Simulation summary

1. ordered Hg0.6Cd0.4Te (R-3m, #166): r2SCAN meta-GGA (remark: doubtful: the k-mesh, or the interpolation on it, may be too coarse) density of states within about 0.2 eV of the Fermi energy 0.482 states/eV per atom
2. Zr4O2SbS (P-6m2, #187): GGA-PBEsol density of states within about 0.2 eV of the Fermi energy 0.488 states/eV per atom